Simulation summary

Task: estimate the DFT-r2SCAN result for orthorhombic Co2LaNSb (Cmcm).
Answer: EFG tensor eigenvalue Vzz for N -0.66 ×10²¹ V/m², ηQ(N) 0.89, unsigned quadrupole coupling constant (QCC) of N 0.324 MHz and max. NQR freq. (N) 0.315 MHz

Task: estimate the DFT-r2SCAN result for monoclinic Au3In2Sb2 (C2/m).
Answer: EFG tensor eigenvalue Vzz for In 11.5 ×10²¹ V/m², ηQ(In) 0.48, unsigned quadrupole coupling constant (QCC) of In 214 MHz, max. NQR freq. (In) 35.0 MHz, EFG tensor eigenvalue Vzz for Sb 11.4 ×10²¹ V/m² and ηQ(Sb) 0.55

Q: What does DFT-r2SCAN give for orthorhombic Au4ClCs5 (Immm)?
A: The EFG tensor eigenvalue Vzz for Cl is -0.35 ×10²¹ V/m², the ηQ(Cl) is 0.94, the unsigned quadrupole coupling constant (QCC) of Cl is 0.689 MHz and the max. NQR freq. (Cl) is 0.392 MHz.

Task: estimate the DFT-r2SCAN result for tetragonal CoTaZn2 (P4mm).
Answer: EFG tensor eigenvalue Vzz for Ta 11.3 ×10²¹ V/m², ηQ(Ta) 0.00, unsigned quadrupole coupling constant (QCC) of Ta 866 MHz, max. NQR freq. (Ta) 186 MHz, EFG tensor eigenvalue Vzz for Co -0.47 ×10²¹ V/m² and ηQ(Co) 0.00

Q: What does DFT-r2SCAN give for rhombohedral Au4CuMg2Y (R-3m)?
A: The EFG tensor eigenvalue Vzz for Y is -1.43 ×10²¹ V/m², the ηQ(Y) is 0.00, the EFG tensor eigenvalue Vzz for Mg is 1.40 ×10²¹ V/m², the ηQ(Mg) is 0.00, the unsigned quadrupole coupling constant (QCC) of Mg is 6.72 MHz and the max. NQR freq. (Mg) is 2.02 MHz.

Q: What does r2SCAN+rVV10 give for orthorhombic Bi2Sn5Y3 (Cmmm)?
A: The EFG tensor eigenvalue Vzz for Bi is -24.1 ×10²¹ V/m², the ηQ(Bi) is 0.04, the unsigned quadrupole coupling constant (QCC) of Bi is 245 MHz and the max. NQR freq. (Bi) is 40.9 MHz.

Task: estimate the DFT-r2SCAN result for delafossite AgO2Sc.
Answer: EFG tensor eigenvalue Vzz for Ag -19.3 ×10²¹ V/m², ηQ(Ag) 0.00, EFG tensor eigenvalue Vzz for Sc 3.73 ×10²¹ V/m², ηQ(Sc) 0.00, unsigned quadrupole coupling constant (QCC) of Sc 19.9 MHz and max. NQR freq. (Sc) 4.26 MHz

Task: estimate the DFT-r2SCAN result for monoclinic Cu2HfSe2Te (C2/m).
Answer: EFG tensor eigenvalue Vzz for Hf -11.5 ×10²¹ V/m², ηQ(Hf) 0.65, unsigned quadrupole coupling constant (QCC) of Hf 936 MHz, max. NQR freq. (Hf) 192 MHz, EFG tensor eigenvalue Vzz for Te -11.1 ×10²¹ V/m² and ηQ(Te) 0.43

Q: What does DFT-r2SCAN give for tetragonal GeIr2La (I41/amd)?
A: The EFG tensor eigenvalue Vzz for La is -4.99 ×10²¹ V/m², the ηQ(La) is 0.99, the unsigned quadrupole coupling constant (QCC) of La is 24.9 MHz, the max. NQR freq. (La) is 4.77 MHz, the EFG tensor eigenvalue Vzz for Ge is -4.79 ×10²¹ V/m² and the ηQ(Ge) is 0.22.

Q: What does r2SCAN+rVV10 give for hexagonal Ce3Sb5Ti (P63/mcm)?
A: The EFG tensor eigenvalue Vzz for Ti is -3.70 ×10²¹ V/m², the ηQ(Ti) is 0.00, the unsigned quadrupole coupling constant (QCC) of Ti is 22.1 MHz and the max. NQR freq. (Ti) is 4.74 MHz.

Q: What does DFT-r2SCAN give for hexagonal potassium fluorotitanate (K2TiF6) (P63mc)?
A: The EFG tensor eigenvalue Vzz for Ti is 0.86 ×10²¹ V/m², the ηQ(Ti) is 0.00, the unsigned quadrupole coupling constant (QCC) of Ti is 5.15 MHz and the max. NQR freq. (Ti) is 1.10 MHz.

Task: estimate the r2SCAN+rVV10 result for trigonal CaI6KSb (P312).
Answer: EFG tensor eigenvalue Vzz for K -0.15 ×10²¹ V/m², ηQ(K) 0.00, unsigned quadrupole coupling constant (QCC) of K 0.218 MHz, max. NQR freq. (K) 0.109 MHz, EFG tensor eigenvalue Vzz for Ca 0.143 ×10²¹ V/m² and ηQ(Ca) 0.00